crystal, symmetry, functional, volume [Å³/atom]
NaAuBi, "F-43m, #216", r²SCAN, 25.8
Hf2NbP2N, "R3m, #160", r²SCAN, 15.1